Si$_{P}$ (site 1 of 3) in In$_{2}$Ga$_{2}$P$_{3}$Sb (P3m1, #156) (1 in every 12 substituted) was studied in HSE, where its theoretical gap between filled and empty levels equals 0.000 eV.
Neutral V$_{N}$ (site 6 of 8) in ZnN$_{6}$ (C2, #5) (42-atom supercell) was studied in DFT-LDA, where its theoretical gap between filled and empty levels equals 0.657 eV.
Within DD-r2SCANH, a neutral Ni vacancy in NiHgF6 (R-3) (32-atom cell) is found to have a theoretical gap between filled and empty levels of 0.000 eV, a net spin moment of the cell of 2 μB and a largest spin moment on one atom of 0.223 μB.
SnGe$_{2}$Si$_{5}$ (P1, #1) was studied in DFT-LDA, where its theoretical gap between filled and empty levels equals 0.000 eV.
Within GGA-PBEsol, neutral Ge$_{i}$ in CoGeTe (Pbca, #61) (24-atom supercell) is found to have a theoretical gap between filled and empty levels of 0.000 eV.
Within DFT-LDA, Ga$_{Sn}$ in MgAg$_{2}$SnTe$_{4}$ (I$\bar{4}$, #82) (1 in every 5 substituted) is found to have a theoretical gap between filled and empty levels of 0.000 eV.
Rh$_{Si}$ in Ba$_{3}$SiO$_{5}$ (I4/mcm, #140) (1 in every 4 substituted) was studied in B3PW91, where its theoretical gap between filled and empty levels equals 2.275 eV, its net spin moment of the cell equals 1 μB and its largest spin moment on one atom equals 0.560 μB.
Within HSE, Cl$_{N}$ (site 4 of 7) in Ta$_{2}$Nb$_{3}$V$_{2}$N$_{7}$ (P3m1, #156) (4.76% Cl substitution) is found to have a theoretical gap between filled and empty levels of 0.000 eV and a net spin moment of the cell of 0.000 μB.
Within GW (G0W0 from r2SCAN), K$_{2}$IrF$_{6}$ (P$\bar{3}$m1, #164) is found to have a theoretical gap between filled and empty levels of 3.332 eV.
Within optB86b-vdW, Sn$_{7}$Ge$_{9}$ (P3m1, #156) is found to have a theoretical gap between filled and empty levels of 0.000 eV.
Ir$_{Si}$ (site 3 of 4) in 8H-SiC (12.5% Ir substitution) was studied in HSE (remark: doubtful: the moment doesn't fit the electron count, so bands are partly filled on this k-mesh), where its theoretical gap between filled and empty levels equals 0.000 eV, its net spin moment of the cell equals 0.625 μB and its largest spin moment on one atom equals 0.347 μB.
Si$_{Ge}$ in TiRuFeGe (F$\bar{4}$3m, #216) (1 in every 8 substituted) was studied in GGA-PBEsol, where its theoretical gap between filled and empty levels equals 0.113 eV.
Neutral V$_{Sn}$ (site 2 of 2) in MgPbSn$_{4}$Se$_{6}$ (P2/m, #10) (24-atom supercell) was studied in optB88-vdW, where its theoretical gap between filled and empty levels equals 0.000 eV.
Neutral Mg$_{i}$ in MgAuF$_{5}$ (P$\bar{1}$, #2) (28-atom supercell) was studied in HISS, where its theoretical gap between filled and empty levels equals 2.878 eV.
A neutral In vacancy (site 3 of 4) in In2Ga2PSb3 (Cm) (48-atom cell) was studied in DFT-LDA, where its theoretical gap between filled and empty levels equals 0.000 eV.
A substitutional rhenium impurity at the tin site in stannite Cu2HgSnSe4 (1 in 4) was studied in HSE (remark: doubtful: the moment doesn't fit the electron count, so bands are partly filled on this k-mesh), where its theoretical gap between filled and empty levels equals 0.000 eV, its net spin moment of the cell equals 1.25 μB and its largest spin moment on one atom equals 0.775 μB.
Within DD-RSH-CAM, neutral Ga$_{Ta}$ in GaTaO$_{4}$ (Pnc2, #30) (24-atom supercell) is found to have a theoretical gap between filled and empty levels of 4.115 eV, a net spin moment of the cell of 2 μB and a largest spin moment on one atom of 0.870 μB.
Pb$_{In}$ (next to 1 As and 3 Sb) in InAlAsSb (R3m, #160) (1 in every 8 substituted) was studied in GGA-PBEsol, where its theoretical gap between filled and empty levels equals 0.000 eV.
Si$_{As}$ in Al$_{4}$P$_{3}$As (P3m1, #156) (1 in every 4 substituted) was studied in B3LYP, where its theoretical gap between filled and empty levels equals 0.000 eV.
α-PbO$_{2}$ was studied in GAM, where its theoretical gap between filled and empty levels equals 0.000 eV.
Within r²SCAN, Zn$_{Ga}$ (site 2 of 2) in In$_{4}$Ga$_{3}$Sb$_{7}$ (I$\bar{4}$m2, #119) (1 in every 6 substituted) is found to have a theoretical gap between filled and empty levels of 0.000 eV.
Within GGA-PBEsol, Ni$_{Ir}$ in skutterudite IrAs$_{3}$ (1 in every 8 substituted) is found to have a theoretical gap between filled and empty levels of 0.000 eV.
As$_{S}$ in Cd$_{3}$O$_{2}$S (Cc, #9) (1 in every 6 substituted) was studied in DFT-LDA, where its theoretical gap between filled and empty levels equals 0.000 eV.
Within GGA-PBEsol, neutral V$_{Ag}$ in Ca$_{2}$RuAgO$_{6}$ (R3, #146) (40-atom supercell) is found to have a theoretical gap between filled and empty levels of 0.000 eV.
Neutral V$_{Zn}$ (site 3 of 5) in MgCd$_{2}$Zn$_{5}$O$_{8}$ (Pm, #6) (32-atom supercell) was studied in DD-r2SCANH, where its theoretical gap between filled and empty levels equals 1.380 eV, its net spin moment of the cell equals 2 μB and its largest spin moment on one atom equals 0.604 μB.
Neutral H$_{i}$ in SnGe$_{5}$ (P2$_{1}$, #4) (24-atom supercell) was studied in DFT-LDA, where its theoretical gap between filled and empty levels equals 0.000 eV.
Within HSE, neutral Ir$_{S}$ (site 2 of 2) in CuIrS$_{2}$ (P2$_{1}$/m, #11) (32-atom supercell) is found to have a theoretical gap between filled and empty levels of 1.165 eV, a net spin moment of the cell of 1 μB and a largest spin moment on one atom of 0.677 μB.
Within HSE, Ge$_{Ga}$ (site 3 of 5) in InGa$_{5}$As$_{4}$Sb$_{2}$ (Pmm2, #25) (1 in every 10 substituted) is found to have a theoretical gap between filled and empty levels of 0.000 eV.
Within HSE, YScO$_{2}$ (R$\bar{3}$m, #166) is found to have a theoretical gap between filled and empty levels of 0.019 eV.
Within PBE0, a neutral I vacancy in TlIO3 (R3m) (45-atom cell) is found to have a theoretical gap between filled and empty levels of 2.919 eV, a net spin moment of the cell of 1 μB and a largest spin moment on one atom of 0.336 μB.
4H-Ge was studied in DFT-LDA, where its theoretical gap between filled and empty levels equals 0.067 eV.
Within LAK, W$_{9}$Tl$_{2}$Si$_{16}$ (C2, #5) (intermediate defect pair) is found to have a theoretical gap between filled and empty levels of 0.000 eV.